Calculated properties

According to LAK on r2SCAN geometries, In2O3 (Ia-3) with Mo on 1.56% of the In sites (4.8×10²⁰ cm⁻³) (periodic array of neutral dopants, site beside 6 O, at the undoped r2SCAN lattice, site symmetry -3, no spin-orbit coupling) (remark: not checked against measurements; another form is close in energy, and other methods may prefer it; dopant states pin the Fermi level, so the carrier count is an estimate) has a share of the conduction band edge on Mo of 5.1 % and a spin splitting of the conduction band edge (minority minus majority) of 0.033 eV. At the r2SCAN meta-GGA level, Zn₂SnO₄ (P₄₁₂₂) containing 7.7×10²⁰ cm⁻³ substitutional Mo on Sn sites (6.25% site fraction) (periodic charge-neutral doping, pristine r2SCAN lattice constants, SOC not included) (remark: not checked against measurements) shows a share of the conduction band edge on Mo of 0.8 % and a spin splitting of the conduction band edge (minority minus majority) of 0.008 eV.